- magnesium hexafluorotitanate (MgTiF₆) [Fm3̄m, cubic], spin-restricted: PBE0 formation energy -3.7 eV/atom
- Ba₅BiIr₄O₁₈ [P1, triclinic]: PBEsol formation energy -1.6 eV/atom
- DyMg₄O(BO₃)₃ [Cm, monoclinic]: r2SCAN+rVV10 formation energy -3.0 eV/atom
- TbSeBr [Pmmn, orthorhombic]: rev-vdW-DF2 formation energy -1.9 eV/atom
- Mn9Co7 [Pm-3m]: r2SCAN formation energy -0.1 eV/atom
- La₃Rh₄Ge₄ [Immm, orthorhombic]: r2SCAN formation energy -1.0 eV/atom
- FePd₅ [Cmmm, orthorhombic]: r2SCAN formation energy -0.1 eV/atom
- Zr₂MoN₂ [P4/nmm, tetragonal]: r2SCAN formation energy -1.6 eV/atom